Simulation summary

* amorphous SiO2 with 4.1 OH per nm², band of the Si-O stretch of O bonded to Hf and Si (one mode per cell) at the reacting site before the step O-H* + (O)2Hf(NEtMe)2* → (O)3Hf(NEtMe)* + HNEtMe (earlier: Hf(NEtMe)4 binds at O-H and loses NEtMe as HNEtMe, then the grafted group loses NEtMe as HNEtMe to another O-H), 1.5 nm² cell: r2SCAN+rVV10 (remark: not checked against measurements; one small patch, and a learned potential made the glass) infrared intensity per cell for polarization perpendicular to the surface 1.5 km/mol